NaRb₂TlF₆ (R3̄), -2.25% biaxial strain in the (0001) plane by PBEsol → static dielectric constant 11
TlGa₃Al₂P₆ (P3m1) by r2SCAN (remark: doubtful) → static dielectric constant 12
SrSnSe₂ (R3̄m) by PBEsol (remark: doubtful) → static dielectric constant 33
MgGa₂HfO₆ (R3) by PBEsol → static dielectric constant 16
RbGaF₃ (P1̄) by PBEsol → static dielectric constant 6
BaSiN₂ (I4̄2d), +1.6% biaxial strain in the (110) plane by PBEsol → static dielectric constant 28
Mg4ZnSe5 (I-4m2) by PBEsol → static dielectric constant 8
CsLaTe₂ (R3m) by PBEsol → static dielectric constant 13
Zr₃GeO₈ (I4̄2m), +2% biaxial strain in the (110) plane by PBEsol → static dielectric constant 26
PbSiO₃ (Pm3̄m) by r2SCAN (remark: doubtful: two programs disagree under PBEsol) → static dielectric constant 99
YWN₃ (R3c), at 2.5 GPa by r2SCAN → static dielectric constant 67
Sr₃SeO₆ (R3̄) by PBEsol → static dielectric constant 15